Calculated properties

Calculations on O-deficient orthorhombic Pca2_1 Hf₀.₅Zr₀.₅O₂ with uncompensated vacancies on 1.56% of the O sites ((001) growth plane, 0% biaxial strain, disorder represented by a single quasi-random Hf₁₆Zr₁₆O₆₃ supercell) with GGA-PBEsol (remark: not checked against measurements) yield a lattice constant a of 5.241 Å, a lattice constant b of 5.034 Å and a lattice constant c of 5.047 Å.